Simulation summary

rutile-structured SnO2(110) after surface fluorination to 9.3 F/nm², top Sn atom (originally bonded to 5 O and 1 F) carrying 3 acac (the surface has 3 F fewer), 1.29 nm^2 surface supercell / r2SCAN+rVV10 (remark: a state may be metastable; crowded by its periodic images; sensitive to the slab's thickness) / QTAIM charge of the Sn atom 2.63 e / total net charge on the ligands (Bader) -1.75 e / outward movement of the Sn atom 2.50 Å / shortest surface bond of the Sn atom 2.07 Å / remaining surface coordination of the Sn atom, ligands excluded 1